{"compound": "hexagonal calcium zinc silicide (CaZnSi)", "space_group": "P63/mmc, no. 194", "system": "Cu_Zn center, 1 in 8", "method": "BEEF-vdW", "substitutional energy [eV]": 0.02}
{"compound": "monoclinic magnesium cadmium zinc telluride (Mg2CdZnTe4)", "space_group": "Cm, no. 8", "system": "neutral Mg_Cd center, 32-atom cell", "method": "HSE06@PBE", "calculated max. energy gap near E_F [eV]": 2.261, "calculated energy separation between the highest filled and lowest empty states [eV]": 2.261}
{"compound": "tetragonal La2Sc4Ge3O2 (1 0 1)", "space_group": "I4/mmm, no. 139", "system": "12.6 Å film", "method": "HSE06", "remark": "doubtful: it includes the strain energy of another functional's geometry", "surface energy per unit area [J m-2]": 1.18}
{"compound": "tetragonal Ta-Pd compound TaPd (1 1 0)", "space_group": "P4/nmm, no. 129", "system": "7.0 Å film", "method": "r2SCAN", "WF [eV]": 4.51}
{"compound": "Ag3PO4", "space_group": "R3c", "system": "As substituting for P, 1 in 8", "method": "rev-vdW-DF2", "calculated max. energy gap near E_F [eV]": 0.537, "calculated energy separation between the highest filled and lowest empty states [eV]": 0.537}
{"compound": "calcium platinum hydride (CaPtH4)", "system": "slab model of the (001) surface, about 10 Å thick (on the ordered crystal's own axes), with Cl for the outermost H", "method": "PBEsol", "average DOS within approximately ±0.2 eV of the Fermi level [states/eV per atom]": 0.260}
{"compound": "tetragonal RbMnCl2Br", "space_group": "I4/mcm, no. 140", "system": "neutral V_Rb center, 40-atom cell", "method": "PBEsol", "remark": "doubtful", "cell spin magnetic moment [Bohr magnetons]": 0.276, "maximum local spin moment [Bohr magnetons]": 4.207}
{"compound": "ZrRhNiIn", "space_group": "F-43m", "system": "Ag substituting for In, 1 in 8", "method": "r2SCAN", "substitutional energy [eV]": 1.12}
{"compound": "cubic platinum nitride (PtN2)", "space_group": "Pa-3, no. 205", "system": "Mn_Pt center, 6.25% Mn", "method": "mBJ", "calculated max. energy gap near E_F [eV]": 1.386, "calculated energy separation between the highest filled and lowest empty states [eV]": 1.386}
{"compound": "tetragonal Co-Ag-Zn compound CoAg3Zn4 (1 1 0)", "space_group": "P4/mmm, no. 123", "system": "6.0 Å film", "method": "r2SCAN", "WF [eV]": 4.35}
{"compound": "rhombohedral scandium gold germanide (Sc4Au3Ge)", "space_group": "R-3m, no. 166", "system": "(10-10) slab, 5.5 Å film", "method": "HSE06", "remark": "doubtful: it includes the strain energy of another functional's geometry", "surface energy per unit area [J m-2]": 1.24}
{"compound": "tetragonal potassium vanadium oxide (K3VO8)", "space_group": "I-42m, no. 121", "system": "Ta_V center, 1 in 4", "method": "HSE06", "remark": "doubtful", "calculated max. energy gap near E_F [eV]": 3.097}